Within r2SCAN+rVV10, La$_{2}$SrSe$_{4}$ (space group I-42d, #122) is found to have a rms displacement along one axis at 298 K (Sr) of 0.096 Å, a rms displacement along one axis at 298 K (La) of 0.088 Å and a rms displacement along one axis at 298 K (Se) of 0.092 Å. MgCdTe2 (space group Pm) was studied in r2SCAN+rVV10, where its rms displacement along one axis at 298 K (Mg) equals 0.153 Å, its rms displacement along one axis at 298 K (Cd) equals 0.163 Å and its rms displacement along one axis at 298 K (Te) equals 0.146 Å. praseodymium tribromide (space group P6$_{3}$/m, #176) was studied in r2SCAN+rVV10, where its rms displacement along one axis at 298 K (Pr) equals 0.101 Å and its rms displacement along one axis at 298 K (Br) equals 0.111 Å. AlGaAsP (space group R3m, #160) was studied in DFT-r2SCAN, where its rms displacement along one axis at 298 K (Ga) equals 0.087 Å, its rms displacement along one axis at 298 K (Al) equals 0.088 Å, its rms displacement along one axis at 298 K (As) equals 0.082 Å and its rms displacement along one axis at 298 K (P) equals 0.081 Å. CoMgCuF$_{6}$ (space group C2/c, #15) was studied in r2SCAN+U, where its rms displacement along one axis at 298 K (Cu) equals 0.082 Å, its rms displacement along one axis at 298 K (Mg) equals 0.089 Å, its rms displacement along one axis at 298 K (Co) equals 0.088 Å and its rms displacement along one axis at 298 K (F) equals 0.103 Å. Cu$_{2}$GeO$_{3}$ (space group Cc, #9) was studied in DFT-r2SCAN, where its rms displacement along one axis at 298 K (Cu) equals 0.139 Å, its rms displacement along one axis at 298 K (Ge) equals 0.095 Å and its rms displacement along one axis at 298 K (O) equals 0.116 Å. Within DFT-r2SCAN, NiWP$_{2}$ (space group P6$_{3}$/mmc, #194) is found to have a rms displacement along one axis at 298 K (W) of 0.054 Å, a rms displacement along one axis at 298 K (Ni) of 0.070 Å and a rms displacement along one axis at 298 K (P) of 0.061 Å. Within DFT-r2SCAN, Na2Er2O(BO3)2 (space group P21/c) is found to have a rms displacement along one axis at 298 K (Na) of 0.117 Å, a rms displacement along one axis at 298 K (Er) of 0.065 Å, a rms displacement along one axis at 298 K (B) of 0.075 Å and a rms displacement along one axis at 298 K (O) of 0.088 Å.